DFT results

K2NiF4-type Ca2SiO4, (100) facet, 7.1 Å film by DFT (LDA) (remark: doubtful: it includes the strain energy of another functional's geometry) -> surface energy 1.54 J/m²
Hf3IrAl3Si2 in P-62m, (10-10) surface, 5.7 Å film by DFT-r2SCAN -> surface energy 1.63 J/m²
LaTiSb2 in P4/nmm, (100) facet, 12.7 Å film by HSEsol (remark: doubtful: it includes the strain energy of another functional's geometry) -> surface energy 1.18 J/m²
PtNi2Sn4 in R-3m, (0001) facet, 8.9 Å film by DFT-PBEsol -> surface energy 0.98 J/m²
PbClBr in Pnma, (110) surface, 5.9 Å film by DFT-HSE06 -> surface energy 0.09 J/m²
Ta2Pd in Fmmm, (110) surface, 13.8 Å film by r²SCAN+SOC (remark: doubtful: it includes the strain energy of another functional's geometry) -> surface energy 2.62 J/m²
MgPbSnSe3 in P3m1, (11-20) facet, 8.3 Å film by DFT (LDA) (remark: doubtful: it includes the strain energy of another functional's geometry) -> surface energy 0.55 J/m²
InAlAsSb in R3m, (11-20) surface, 4.3 Å film by DFT-r2SCAN -> surface energy 0.44 J/m²
Ru3Pt2Ni in P3m1, (11-20) facet, 6.8 Å film by DFT-r2SCAN -> surface energy 2.68 J/m²
V3W3Mo in P-1, (001) facet, 12.1 Å film by DFT-HSE06 (remark: doubtful: it includes the strain energy of another functional's geometry) -> surface energy 3.84 J/m²
Sc4C2SSe in P-6m2, (11-20) facet, 6.9 Å film by DFT-r2SCAN -> surface energy 1.56 J/m²
chalcopyrite CdSnSb2, (110) facet, 9.2 Å film by DFT-r2SCAN -> surface energy 0.46 J/m²
Pt3NiAl5 in P3m1, (11-20) surface, 8.3 Å film by MS-B86bl (remark: doubtful: it includes the strain energy of another functional's geometry) -> surface energy 1.45 J/m²
ZrNbO4 in I41md, (110) facet, 4.8 Å film by SevenNet-0 (machine-learned potential) -> surface energy 0.86 J/m²
Cu2Sb3 in R-3c, (10-11) facet, 11.2 Å film by DFT-HSE06 (remark: doubtful: it includes the strain energy of another functional's geometry) -> surface energy 0.47 J/m²
PbSn2Te3 in Immm, (100) facet, 4.5 Å film by N12 (remark: doubtful: it includes the strain energy of another functional's geometry) -> surface energy 0.10 J/m²